Computed values

We ran GGA-PBEsol on ordered ZnSn0.5Ge0.5N2 (Pc) and found that its formation energy per atom is -0.18 eV per atom.
We ran CHGNet 0.3.0 (machine-learned potential) on Li4MnFe3As4O16 (Pm) (remark: not the ground state) and found that its volume per atom is 11.8 Å^3/atom.
Experimentally, bulk PbSe (Fm-3m) has a band gap of 0.27 eV (approximate). When a two-dimensional structure of lead selenide (PbSe) (Cmcm) (2L) is calculated with LDA, the calculated E_g is 0.99 eV.
When a two-dimensional structure of BiSbTe3 (C2/m) (1L nanosheet) is calculated with HSE06@PBE, the EA is 4.03 eV.
We ran revPBE on a neutral H interstitial in Ba2TiNbO6 (P4/mmm) (30-atom cell) and found that its D(E) averaged from about 0.4 eV below to about 0.4 eV above E_F is 0.229 states/eV per atom.
When LiY3S3Se2 (P-62m) is calculated with GGA-PBEsol, the C11 is 56.96 GPa, the C12 is 49.14 GPa, the C13 is 20.13 GPa, the C33 is 46.14 GPa and the C44 is -4.23 GPa.
We ran GGA-PBE on the (11-20) facet of ordered Ga0.2Al0.8P0.2As0.8 (R3m) (8.0 Å thick film) and found that its average nearest-neighbor distance is 2.428 Å, its film thickness t from the outermost nuclear positions is 6.638 Å and its minimum interatomic distance is 2.336 Å.
When the (10-10) facet of α-NiS (P6_3/mmc) (5.9 Å thick film) is calculated with vdW-DF-C09 (remark: doubtful), the D(E) averaged from about 0.2 eV below to about 0.2 eV above E_F is 0.590 states/eV per atom.
We ran GGA-PBEsol on the (010) facet of PtPdGeSi (P2_1/m) (3.6 Å thick film) and found that its average nearest-neighbor distance is 2.402 Å, its film thickness t from the outermost nuclear positions is 3.009 Å and its minimum interatomic distance is 2.361 Å.
We ran PET-OMAD-S (machine-learned potential) on IrCuAl4 (R-3m) and found that its Voigt–Reuss–Hill shear modulus is 42.84 GPa, its Young's modulus (Voigt–Reuss–Hill average) is 113.6 GPa, its C11 is 164.9 GPa, its C12 is 76.43 GPa, its C13 is 76.00 GPa and its C33 is 191.2 GPa.
We ran r²SCAN on Sc substituting for Ca in CaPtSi3 (I4mm) (1 in 5) and found that its substitution energy E_sub is 0.48 eV.
When NaH3SO5 (Cc) is calculated with GGA-PBEsol, the Voigt–Reuss–Hill shear modulus is 12.67 GPa, the Young's modulus (Voigt–Reuss–Hill average) is 32.60 GPa, the Poisson's ratio (Voigt–Reuss–Hill average) is 0.286, the longitudinal wave speed c_L in a polycrystal is 4.460 km s⁻¹, the shear sound speed (polycrystalline) is 2.441 km s⁻¹ and the elastic Debye temperature θ_D is 366.8 K.